DFT results

orthorhombic ordered KNa0.5Li0.5Te0.5Se0.5 [I2_12_12_1] by optB88-vdW -> energy of mixing from K2NaLiTe2 and K2NaLiSe2 in the P-4m2 structure 11.08 meV/atom